At the r2SCAN level, Zr5Mn5Si5H3 (Pmmn) shows a formation energy of -0.67 eV atom⁻¹.

At the r2SCAN level, NaLa2RuO6 (P21/c) shows a magnetic moment per atom of 0.00 μB per atom.